Simulation summary

Task: estimate the r²SCAN result for a (110) slab of orthorhombic gallium(II) oxide (space group Imm2) (top layer O, then Ga).
Answer: displacement of surface oxygen atoms away from the middle of the slab -0.05 angstrom

Task: estimate the r²SCAN result for the (010) surface of CsKMo3O10 (space group P-1) (ending in K over O).
Answer: displacement of surface potassium atoms away from the middle of the slab -0.44 angstrom